[ωB97M-V//PBE0-D3(BJ)] gas-phase reaction SnEt4 + H2S → SnEt3(SH) + C2H6 (remark: not checked against measurements): molar enthalpy of reaction, Δ_rH_m, at 298 K = -94.3 kJ mol⁻¹, ΔG_rxn at 298 K and 1 bar = -99 kJ mol⁻¹, ΔG_rxn at 500 K and 1 bar = -103 kJ mol⁻¹, ΔG_rxn at 700 K and 1 bar = -106 kJ mol⁻¹
[PW6B95-D3(BJ)//ωB97X-D3(BJ)] SiHI2 + H2O abstraction channel of the gas-phase SiH2I2 + OH reaction: H(products) − H(reactants) at 298 K = -132.3 kJ mol⁻¹
[CCSD(T)//ωB97X-D3(BJ)] protolytic elimination of H2 from SiHCl3 + CH3OH to form SiCl3OCH3 in the gas phase: H(products) − H(reactants) at 298 K = -106.3 kJ mol⁻¹
[PW6B95-D3(BJ)//ωB97X-D3(BJ)] vapor-phase conversion of BCl3 and SiH2I2 into BCl2I and SiH2ClI by exchange of ligands (remark: not checked against measurements): H(products) − H(reactants) at 298 K = 15.7 kJ mol⁻¹
[RPBE//PBE0-D3(BJ)] the gas-phase reaction SiCl3OCH(CH2N(CH3)2)(CH3) → CH3N(CH3)CH2CHCH2 + SiCl3OH (remark: not checked against measurements): 298 K enthalpy of reaction = 18.3 kJ mol⁻¹
[CCSD(T)//PBE0-D3(BJ)] gas-phase reaction B(NEtMe)3 → BH(NEtMe)2 + MeN=CHMe (remark: not checked against measurements): molar enthalpy of reaction, Δ_rH_m, at 298 K = 135.8 kJ mol⁻¹
[ωB97M(2)//PBE0-D3(BJ)] gas-phase reaction SiCl3OH → SiCl2O + HCl (remark: not checked against measurements): 298 K enthalpy of reaction = 277.4 kJ mol⁻¹
[ωB97M(2)//PBE0-D3(BJ)] gas-phase reaction Si2H6 + H2O → SiH3(OH) + SiH4 (remark: not checked against measurements): molar enthalpy of reaction, Δ_rH_m, at 298 K = -87.3 kJ mol⁻¹
[r2SCAN-D4//ωB97X-D3(BJ)] the gas-phase oxidative addition RhCl(CO) + HI → RhHClI(CO) (remark: the same calculation in ωB97M-V missed its lab check on transition metals' reaction enthalpies): H(products) − H(reactants) at 298 K = -173.8 kJ mol⁻¹
[ωB97M(2)//PBE0-D3(BJ)] gas-phase reaction SiMe3(NEt2) + HF → SiMe2F(NEt2) + CH4: molar enthalpy of reaction, Δ_rH_m, at 298 K = -163.2 kJ mol⁻¹
[PBE0-D3(BJ)//ωB97X-D3(BJ)] protolytic elimination of HF from GaF3 + HCOOH to form Ga(HCOO)F2 in the gas phase: H(products) − H(reactants) at 298 K = -48.1 kJ mol⁻¹
[ωB97M-V//PBE0-D3(BJ)] gas-phase reaction Ti(OMe)3(OtBu) → Ti(OH)(OMe)3 + Me2C=CH2 (remark: not checked against measurements): molar enthalpy of reaction, Δ_rH_m, at 298 K = 73.0 kJ mol⁻¹, ΔG_rxn at 298 K and 1 bar = 17 kJ mol⁻¹, ΔG_rxn at 500 K and 1 bar = -24 kJ mol⁻¹, ΔG_rxn at 700 K and 1 bar = -64 kJ mol⁻¹